First-principles data

Calculations on a free-standing graphene sheet with one Cl atom on it and a V_6 pore (one missing hexagon) whose 6 edge atoms are replaced by N with r2SCAN+rVV10 (remark: r2SCAN+rVV10 missed the one such barrier measured) yield a barrier to cross the sheet from the site where it first adsorbs of 0.61 eV, an E_TS for permeation (relative to the free atom) of 0.03 eV and an energy relative to ½ Cl2 (at the transition state for passing through) of 1.32 eV.
With RPBE on r2SCAN+rVV10 geometries, we obtain for one Ag atom on free-standing monolayer 1H-WS2 with one W vacancy (remark: not checked against measurements; leaving the opening costs more) an activation energy for penetration of the sheet from the site where it lands of 0.02 eV.
Calculations on lone bismuth atom on a free-standing one-layer 1H-WS2 membrane with a small pore of two neighbouring missing S columns with HSE06+rVV10 on r2SCAN+rVV10 geometries (remark: not checked against measurements) yield an activation energy for penetration of the sheet from the site where it lands of 4.20 eV.
With HSE06+rVV10 on r2SCAN+rVV10 geometries, we obtain for single Au atom on freestanding graphene containing a C monovacancy at 6% biaxial tension (remark: not checked against measurements; leaving the opening costs more) an activation energy for penetration of the sheet from the site where it lands of 0.41 eV.